amorphous In-Ga-Zn oxide (In:Ga:Zn = 4:1:1), O atom (of those within 4 Å) whose 1s level changes most at an O vacancy (charge +2) | LAK with a full core hole on r²SCAN geometries (remark: such values missed their lab check; a learned potential made the glass; some sites include a lasting rearrangement of the glass) | dispersion (1 s.d.) of oxygen K-edge X-ray absorption centroids across 31 sites 0.27 eV | center of gravity of the O K-edge absorption between 528 and 548 eV, averaged over the 5 sites with 2 In and 1 Ga nearest neighbors (1 eV broadening, calibrated against the experimental ZnO peak) 538.34 eV | normalized first moment of the O K-edge absorption spectrum over 528–548 eV (1 eV broadening, calibrated to the measured ZnO peak, 4-site average for O bound to 2 In, 1 Ga and 1 Zn) 538.34 eV | O K-edge XAS centroid (528–548 eV, 1 eV broadening, calibrated to the measured ZnO peak, averaged over the 5 O sites bonded to 3 In) 538.13 eV | O K-edge XAS centroid (528–548 eV, 1 eV broadening, calibrated to the measured ZnO peak, averaged over the 6 O sites bonded to 4 In) 538.07 eV | normalized first moment of the O K-edge absorption spectrum over 528–548 eV (1 eV broadening, calibrated to the measured ZnO peak, 4-site average for O bound to 1 In, 1 Ga and 1 Zn) 538.57 eV